DFT results

crystal, case, functional, remark, result
amorphous form of In2O3, "In atom (with a share of the trapped electrons; neighbours O at 2.14, 2.20, 2.20, 2.28 and 2.30 Å; nearest metal In at 3.14 Å; 2.22 Å from the defect) at an O vacancy (charge 0; the missing O was bonded to 4 In; nearest metals In at 2.0 Å, In at 2.2 Å, In at 2.5 Å, In at 2.5 Å and In at 3.4 Å)", r²SCAN, "such values missed their lab check, which had only other elements; a learned potential made the glass; it may ionize in a larger cell; the sign means little, as η is near 1", C_Q(¹¹⁵In) -141 MHz; electric field gradient asymmetry parameter 0.93
"indium zinc oxide (amorphous, 2 In per 1 Zn)", "In atom (bonded to 6 O; 2.68 Å from the defect) at an O vacancy holding two H (charge +2; as one H on metal and a hydroxyl; the missing O was bonded to 4 In; nearest metals In at 1.9 Å, In at 2.4 Å, In at 2.5 Å, In at 2.9 Å and Zn at 3.5 Å)", HSE06 on r2SCAN geometries, "such values missed their lab check, which had only other elements; a learned potential made the glass", C_Q(¹¹⁵In) 315 MHz
"indium zinc oxide (amorphous, 1 In per 1 Zn)", "In atom (bonded to 5 O; to 6 O without the defect; 2.46 Å from the defect) at an O vacancy with one H 4.6 Å away (charge -1; as H on metal; the missing O was bonded to 3 In and 1 Zn; the metals nearest to the vacant site are In at 1.7 Å, In at 2.3 Å, In at 2.5 Å, In at 2.5 Å and Zn at 3.5 Å)", LAK on r2SCAN geometries, "such values missed their lab check, which had only other elements; a learned potential made the glass; it may ionize in a larger cell; metals trap two of the electrons, and in HSE06 such forms are almost never as stable as charge +1", C_Q(¹¹⁵In) -161 MHz
"indium gallium oxide (amorphous, 1 In per 2 Ga)", "In atom (bonded to 6 O at 2.05 to 2.40 Å), quenched structure 8, no defects", HSE06 on r2SCAN geometries, "such values missed their lab check, which had only other elements; a learned potential made the glass", C_Q(¹¹⁵In) -311 MHz